Within optB88-vdW, Ni on the Ag site in tetragonal Hf$_{2}$AgCu in No. 99 (substituted fraction x = 1/8) is found to have a D(E) averaged from about 0.4 eV below to about 0.4 eV above E$_{F}$ of 0.527 states/eV per atom.
Within BLYP, P substituting for S in MoCS in Cmc21 (1 in 12) is found to have a D(E) averaged from about 0.4 eV below to about 0.4 eV above E$_{F}$ of 0.261 states/eV per atom.
Within r²SCAN-L, Zn substituting for Si in Ir3Si in I4/mcm (1 in 8) is found to have a D(E) averaged from about 0.4 eV below to about 0.4 eV above E$_{F}$ of 0.677 states/eV per atom.
Ge on the C site (next to 6 Hf) in rhombohedral Hf$_{2}$Nb$_{2}$WC$_{5}$ in No. 160 (substituted fraction x = 1/20) was studied in MS1, where its D(E) averaged from about 0.4 eV below to about 0.4 eV above E$_{F}$ equals 0.280 states/eV per atom.